First-principles data

crystal & symmetry & theory & result \\
\hline
LiInSn2Br6 & R3 & r²SCAN+rVV10 shifted to the HSE06 gap & refractive index for 589 nm light polarised normal to the c axis 2.46; nc(589 nm) 2.52 \\
VRhAs & P-62m, hexagonal & DFT (r2SCAN) & ħω_p 0.33 eV; Fermi velocity vF (rms) 0.84 ×10⁵ m/s; electrical resistivity times electron MFP 401 ×10⁻¹⁶ Ω m²; min. plasma freq. 0.32 eV; maximum plasma energy ħω_p 0.34 eV; ρ0λ along the best axis 382 ×10⁻¹⁶ Ω m² \\
Sc2Nb3Ge4 & Pnma & DFT (r2SCAN) & V/N 17.6 Å³/atom \\
Sc2RuGe & P4/mmm, tetragonal & hybrid DFT (HSE06) & calculated bandgap energy 0.00 eV \\
Gd2RuAl3 & P63/mmc & DFT (r2SCAN) & ε′(633 nm) 3.1; imaginary permittivity ε″ at 633 nm 24 \\
C10H11N3O5 & P-1, triclinic & hybrid DFT (HSE06) & calculated bandgap energy 3.26 eV \\
CuAgAuZn & I-4m2, tetragonal & DFT (r2SCAN) & 3d-projected local density of states at the Fermi level per eV per copper atom 0.087; 4d-projected local density of states at the Fermi level per eV per silver atom 0.046; 5d-projected local density of states at the Fermi level per eV per gold atom 0.068; 3d-projected local density of states at the Fermi level per eV per zinc atom 0.005 \\
NdOs4B4 & P42/n & DFT (r2SCAN) & volume-normalised absorption cross-section of a small spherical particle in water over 400–700 nm 8.7 μm²/μm³; volume-normalised absorption cross-section of a small spherical particle in water over 700–1350 nm 3.4 μm²/μm³ \\